Computed values

- lutetium digermanate (Lu₂Ge₂O₇) (space group C2/m, #12): DFT-r2SCAN K_0 142 GPa
- Cu₂ZnSiSe₂S₂ (space group Pmn2₁, #31): DFT-r2SCAN K_0 78 GPa
- Y₆RuO₁₂ (space group R3̄, #148): DFT-r2SCAN K_0 153 GPa
- Co₈Pt₃ (space group C2/m, #12): r2SCAN+rVV10 K_0 228 GPa
- Ca4Al6O12Te (space group I-43m): DFT-r2SCAN K_0 93 GPa
- Ag₂SiS₃ (space group P2₁/c, #14): DFT-PBEsol K_0 46 GPa
- IrAl₅ (space group I4/mcm, #140): DFT-r2SCAN K_0 119 GPa
- scandium orthoniobate (ScNbO₄) (space group Cmcm, #63): DFT-r2SCAN K_0 173 GPa
- Sr₅V₃O₁₃ (space group P6₃/m, #176): DFT-r2SCAN K_0 74 GPa
- SiAsSe (space group P1̄, #2): r2SCAN+rVV10 K_0 23 GPa
- ScAsTe (space group P4/nmm): DFT-r2SCAN K_0 70 GPa
- CeMn₄Al₈ (space group I4/mmm, #139): DFT-r2SCAN K_0 87 GPa
- perovskite TlCrO₃: r2SCAN+U K_0 196 GPa
- Pd₈Te (space group I4/mmm, #139): DFT-r2SCAN K_0 170 GPa
- ErAuAl₄Ge₂ (space group R3̄m, #166): DFT-r2SCAN K_0 93 GPa
- Cs₃Tl₇Bi₄ (space group Immm, #71): r2SCAN+rVV10 K_0 24 GPa
- Ni₃O₂(BO₃) (space group Pbam, #55): r2SCAN+U K_0 192 GPa
- YHf₂N₃ (space group P3̄m1, #164): DFT-r2SCAN K_0 240 GPa
- GdMoO₅ (space group P2₁/c, #14): DFT-r2SCAN K_0 72 GPa
- Ti₆InBi (space group Pm3̄, #200): DFT-r2SCAN K_0 108 GPa
- La₉Co₂Sn₃ (space group P3̄m1, #164): DFT-r2SCAN K_0 42 GPa
- Na₂Sn₄O₉ (space group P3̄c1, #165): DFT-r2SCAN K_0 133 GPa
- Sc3Te3Se (space group I4132): r2SCAN+rVV10 K_0 53 GPa
- Ag₂CdSnSe₂S₂ (space group C2, #5): DFT-r2SCAN K_0 51 GPa